With HSE06-D3(BJ) on r2SCAN+rVV10 geometries, we obtain for a bilayer of H-WSTe (S-W-Te from the bottom) on WSe2 midway between AbA BaB and AbA CbC stacking (sites lettered from the bottom, anions in capitals, strained to a common lattice) (remark: not checked against measurements) a ΔV (top vacuum − bottom vacuum) of 1470.2 mV.
Calculations on the reaction SiH2I2 → SiHI* + H* + I* (in which further bonds part too) on bare W(110) surface (1.13 nm² cell, gas at 10 Pa) with transition-state theory on rev-vdW-DF2//r2SCAN+rVV10 (remark: this method missed its lab check on sticking probabilities; a lower, reacted state exists; an upper limit; no saddle was found; other bonds change too) yield a base-10 logarithm of the per-site net rate in s⁻¹ at 150 °C, assuming no competing reactions of 4.2, a base-10 logarithm of the per-site net rate in s⁻¹ at 250 °C, assuming no competing reactions of 4.1, a base-10 logarithm of the per-site net rate in s⁻¹ at 350 °C, assuming no competing reactions of 4.1 and a base-10 logarithm of the per-site net rate in s⁻¹ at 450 °C, assuming no competing reactions of 4.1.
Calculations on Re on Si's site in zinc-blende SiGe (F-43m) (an ordered alloy, net spin 2 μB at charge +1 and 1 μB at charge 0) with DD-r2SCAN (remark: such values missed their lab check) yield an emission bandwidth at 0 K for electron capture by a center of charge +1 of 0.09 eV.
With DFT (r2SCAN), we obtain for an O atom (bonded to 2 In and 2 Zn; to 2 In and 1 Zn without the defect; 3.38 Å from the defect) at an O vacancy (charge 0; the missing O was bonded to 1 In, 1 Ga and 2 Zn; nearest metals In at 1.6 Å, Zn at 1.8 Å, Ga at 2.3 Å, Zn at 2.8 Å and Ga at 3.4 Å) in amorphous InGaZnO₄ cooled from the melt at 270 K/ps (remark: not checked against measurements; a learned potential made the glass; with the core hole its sign may differ) an initial-state O 1s core-level binding energy shift relative to the O average in the defect-free film of 0.20 eV and a defect-induced initial-state shift in the O 1s binding energy of the same atom of 0.29 eV.
Calculations on the P–P complex (P_Si–P_Si) in beta-Si₃N₄ (charge 0, atom: P with 3 N at 1.72 to 1.77 Å, part of the defect) with PBEsol ΔSCF on r2SCAN geometries (remark: such values missed their lab check, which had only other elements) yield a P 2p core-level shift with respect to P_Si in the +1 charge state of -2.79 eV.
Calculations on the reaction O-H* + Mo(PhEt)2 → O-Mo(PhEt)(PhEt·H)* (Mo(PhEt)2 = bis(ethylbenzene)molybdenum) at a full inhibitor layer of trimethoxy(propyl)silane (bound by Si(nPr)(OMe)3 + H* → SiC5H13O2* + CH4O; 2.8 per nm²) on amorphous SiO₂ film surface with an areal OH density of 4.1/nm² (1.45 nm² cell) with r2SCAN+rVV10 (remark: not checked against measurements; one patch of a glass that a learned potential made; the slab has a lower form) yield a ΔE_r for forming the adsorbed products from the non-interacting reactants of 2.37 eV.
Calculations on the reaction [C4H9S]* + HfI4 → I* + [C4H9S]HfI3 at a full inhibitor layer of butanethiol (bound by BuSH + OH* → C4H9S* + H2O; 3.3 per nm²), less one molecule per cell, on amorphous HfO₂ film surface with an areal OH density of 6.7/nm² (1.19 nm² cell, gas at 10 Pa) with transition-state theory on ωB97M-V//r2SCAN+rVV10 (remark: not checked against measurements; from a constrained structure, not a true saddle; one patch of a glass that a learned potential made; with estimated vibrations) yield a log10 of the surface reaction rate constant relative to the adsorbed state, k in s⁻¹, T = 250 °C of 11.3.
Calculations on [Co(NH₃)₄(H₂O)₂]^3+ + NH₃ <=> [Co(NH₃)₅(H₂O)]^3+ + H₂O (aqueous) with ωB97M-V/SMD//B3LYP-D4 with no outer waters (remark: this method missed its lab check; the method's mean absolute error on like measurements is 8.1 log units) yield a decadic logarithm of the complexation constant at 25 °C of 8.6 and a standard Gibbs free energy change for the reaction at 25 °C of -49.3 kJ mol⁻¹.
With HISS, we obtain for O interstitial in 2:3:1 (In:Ga:Zn) amorphous In-Ga-Zn oxide (at a site where it rests at charge 0 as a peroxide ion, with O bonded to In at 2.16 Å, In at 2.26 Å, and O bonded to In at 2.16 Å, In at 2.24 Å, Fermi level at the conduction band minimum, against ½O2) (remark: a learned potential made the glass; not checked against measurements, and a related check on crystals missed; a single hole may be bound too weakly; one site in one model) a charged-state formation energy (q = -1) of -0.64 eV.
With DFT (r2SCAN), we obtain for the Σ25 (430)[001] symmetric tilt grain boundary in fcc Ir (remark: not checked against measurements) an interfacial work of separation of 4.66 J/m².
With ωB97M-V//r2SCAN+rVV10, we obtain for SiH₄ adsorbed on H-terminated diamond(111) (one H per surface C) (coverage 1.14 per nm², intact) (remark: not checked against measurements) an adsorption energy E_ads (negative = exothermic) of -0.21 eV.
With PBE0-D3(BJ)//ωB97X-D3(BJ), we obtain for gas-phase Zr(SH)₄ fragmentation yielding Zr(SH)₃ and SH (remark: not checked against measurements) a ΔE_diss(0 K) of 3.80 eV.
With ωB97X-D3(BJ), we obtain for gaseous MoCl(NCMe) (name: (acetonitrile)chloromolybdenum) (remark: a ground state's spin is unsure) a vibrational zero-point energy of 1.306 eV, a lowest harmonic vibrational frequency of 45 cm⁻¹ and a highest harmonic frequency ω_max of 3168 cm⁻¹.
With ωB97M(2)//PBE0-D3(BJ), we obtain for the gas-phase reaction MoO2(iPr-amd)2 + NH3 → MoO2(NH2)(iPr-amd) + HiPr-amd (iPr-amd: N,N'-diisopropylacetamidinato) (remark: not checked against measurements; the saddle lies below the separated products; the barrier from the reactants' complex may be much higher) a ΔH‡ (298 K), one step, relative to separated reactants of 70.2 kJ mol⁻¹.
Calculations on an As antisite on the In site (As_In) in CuAu-I ordered In₀.₅Ga₀.₅As (No. 115) (an ordered alloy, in its lowest form at each charge) with DD-r2SCAN (remark: not checked against measurements) yield a relaxation volume (charge state +2, electron reservoir at the VBM) of -2.1 Å3, a relaxation volume in charge state +2 with the Fermi level at the conduction band minimum of 29.8 Å3, a linear strain dependence of the formation energy under in-plane biaxial tension on (001), defect charge +2, Fermi level pinned at the valence band edge of -78 meV/% and a change in formation energy per unit tensile strain under uniaxial stress along [100] of the tetragonal cell, charge state +2, Fermi level at the valence band maximum of -38 meV/%.
Calculations on the intermediate in the aqueous cleavage of the Ge-H bond of GeH(SiH3)F-H (a cluster model of SiGe) by water (3 further explicit waters, in pure water, associative path; at this point: adduct) with B3LYP-D4/C-PCM yield a Ge–H_LG distance (LG: leaving group) of 1.531 Å, a germanium–oxygen distance in the new bond of 2.428 Å and an angle θ between the newly formed bond and the bond to the leaving group (LG) of 82 °.
With PBEsol on rescaled r2SCAN geometries, we obtain for F bound to a monovacancy in hexagonal Ru (No. 194) (F next to 3 Ru, including the vacancy's formation, F taken from F2 gas) (remark: not checked against measurements) a solution energy without ZPE correction of 2.10 eV and a solution energy including r2SCAN zero-point energy of 2.12 eV.
Calculations on polar orthorhombic (Pca21) Hf0.5Zr0.5O2 with Y on 6.25% of the cation sites, compensating vacancies on 1.56% of the O sites and uncompensated vacancies on 3.12% of the O sites (stress-free, one quasi-random Hf15Zr15Y2O61 cell) with DFT-PBEsol (remark: not checked against measurements) yield a ⟨ε^S⟩, static relative permittivity of 24.8, a mean electronic dielectric constant of 5.78, a static relative permittivity ε_r along the long axis a at constant strain of 21.4, a constant-strain static dielectric constant, b-axis component of 26.3 and a static k value along the polar c axis at fixed strain of 26.8.
With r2SCAN + transition-state theory, we obtain for an interstitial H₂ molecule in a-InZnO with In:Zn = 2:1 (mean over sites beside voids) (remark: a learned potential made the glass; not checked against measurements; only 4 of 8 sites gave a value) a common logarithm of the H₂ → M–H + hydroxyl hop rate per second over the lowest barrier, q = 0, 100 °C of 5.5, a common logarithm of the H₂ → M–H + hydroxyl hop rate per second over the lowest barrier, q = 0, 250 °C of 7.4 and a common logarithm of the H₂ → M–H + hydroxyl hop rate per second over the lowest barrier, q = 0, 400 °C of 8.3.
Calculations on one Kr atom in amorphous sp²-bonded BN (at one cell's lowest site, centred 3.19 Å from the nearest atom of the undisturbed glass, closest contact Kr to B 3.19 Å) with PBE0-D3(BJ) on r2SCAN+rVV10 geometries (remark: not checked against measurements; the glass is a bond-switching model) yield a ΔE_sol (free gas → dissolved state, negative if exothermic) of -0.37 eV.
Calculations on the gas-phase dissociation SnCl2(thf) → SnCl(thf) + Cl (thf: tetrahydrofuran) with B2GP-PLYP-D3(BJ)//ωB97X-D3(BJ) (remark: not checked against measurements) yield a ΔE_diss(0 K) of 4.11 eV.
Calculations on an Cs atom inserted into amorphous Al₂O₃ (Fermi level at mid-gap) with r2SCAN+rVV10 on r2SCAN geometries (remark: not checked against measurements; a learned potential made the glass) yield a ground-state charge state of 1 e.
Calculations on the reaction MoOCl4 → MoOCl3* + Cl* on amorphous Al₂O₃ film surface with an areal OH density of 7.2/nm² (1.11 nm² cell) with r2SCAN+rVV10 (remark: not checked against measurements; one patch of a glass that a learned potential made; the slab has a lower form) yield a ΔE_r for forming the adsorbed products from the non-interacting reactants of -1.38 eV.
Calculations on a Si atom (bonded to 1 H at 1.46 Å and 3 C at 1.88 to 1.90 Å; 0.8 Å into the 4H-SiC from the interface at the Si face (0001) of 4H-SiC) in a stack of SiO₂ on 4H-SiC(0001) and (000-1) with r2SCAN ΔSCF on HSE06 geometries (remark: atoms' shifts narrowly missed their lab check; one small model of the interface; the frozen core made Si's shifts 12% too large in test molecules) yield an E_B − ⟨E_B⟩ for Si 2p (average taken inside the 4H-SiC) of -0.24 eV.
Calculations on gaseous Ge(NMe2)⁻ (triplet, anion of: (dimethylamido)germanium) with r2SCAN-D4//ωB97X-D3(BJ) (remark: the singlet is spin-contaminated, so the true gap may differ much; a ground state's spin is unsure) yield an electronic energy of the singlet state with respect to the triplet state of 0.16 eV.
With B2GP-PLYP-D3(BJ)//ωB97X-D3(BJ), we obtain for the BCl₂⁺ + OH + 2e⁻ channel in electron ionization of gas-phase BCl₂(OH) (remark: not checked against measurements) a thermodynamic threshold energy at 0 K of 13.54 eV.
With harmonic transition-state theory on r2SCAN+rVV10//rev-vdW-DF2, we obtain for decomposition of adsorbed Rh(CH₂CHCH₂)(CO) to adsorbed Rh(CH₂CHCH₂) and adsorbed CO on the Rh(111) surface (remark: the same calculation in rev-vdW-DF2 missed its lab check on barriers; an earlier saddle may be higher; the slab's lower magnetic state isn't used) a log10 k_f(200 °C) in s⁻¹ of 10.5, a log10 k_f(300 °C) in s⁻¹ of 10.9, a log10 k_f(400 °C) in s⁻¹ of 11.1 and a log10 of the site-normalized backward rate constant in s⁻¹ at unit coverages, 300 °C of 11.6.
With rev-vdW-DF2, we obtain for Ir grown pseudomorphically on clean TiN(111) with Ti termination (remark: the same calculation in r2SCAN+rVV10 missed its lab check on wetting; the slab's magnetism may be an artefact) a formation energy per atom of monolayer 1 relative to the unstrained bulk metal (negative = wetting) of -0.80 eV, a formation energy per atom of monolayer 2 relative to the unstrained bulk metal of 1.07 eV, a formation energy per atom of monolayer 3 relative to the unstrained bulk metal of 0.33 eV, a Δγ for the first monolayer, bulk-metal reference of -1.67 J/m² and a first-layer binding energy per atom with respect to isolated gas-phase atoms (positive if bound) of 8.51 eV.
With DFT (r2SCAN), we obtain for an extra Mo atom in amorphous W36Si14N50 (relaxed from the largest voids, mean over sites) (remark: a learned potential made the glass) a net atomic charge of Mo at its resting site from Bader analysis of 1.33 e, a Bader volume of Mo at rest of 14.3 Å3, a magnetic moment of Mo at its equilibrium site of 0.3 μB and a nearest-neighbor distance of Mo in the relaxed structure of 2.04 Å.
With HSE06 (partly with r2SCAN force constants) + T-matrix and Boltzmann transport, we obtain for substitutional Mo on the Zn site (Mo_Zn) in zincite (ZnO) (charge +4, no free-carrier scattering, 1e20 defects/cm³, averaged over directions) (remark: the same calculation in r2SCAN missed its lab check on dopants that give free carriers; the defect's scattering is probably a little low; the change in the bonds probably reaches beyond the atoms calculated; rough, as an atom is too loosely held to be harmonic) a LTC at 300 K with a 20 nm boundary MFP of 6.79 W/(m K), a LTC at 300 K with a 100 nm boundary MFP of 9.74 W/(m K) and a LTC at 300 K with a 1000 nm boundary MFP of 13.2 W/(m K).
With r2SCAN-D4//ωB97X-D3(BJ), we obtain for the reaction GaHF₂(g) + e⁻ → GaHF⁺(g) + F(g) + 2e⁻ (remark: not checked against measurements) a thermodynamic threshold energy at 0 K of 13.45 eV.
With r2SCAN with HSE06 band edges, we obtain for W on Ga's site in α-Ga2O3 (R-3c) (remark: spin-orbit coupling matters here, and is left out; less sure for a partly filled d or f shell; the host's gap may be too narrow) a charge-state transition level (3+/2+) referenced to the VBM of 2.86 eV, a charge-state transition level (3+/2+) under the CBM of 1.77 eV, a charge-state transition level (2+/+) referenced to the VBM of 3.42 eV, a charge-state transition level (2+/+) under the CBM of 1.22 eV, a charge-state transition level (+/0) referenced to the VBM of 4.21 eV and a charge-state transition level (+/0) under the CBM of 0.43 eV.